Computed values

TPSS gives SnGeO4 in Cmmm (+1.2% biaxial strain in the (100) plane) a me* of 0.17 m₀.
PBEsol predicts that YBO2Se in Cmc21, #36 (-1.2% strain applied along the [010] axis) has a me* of 1.17 m₀.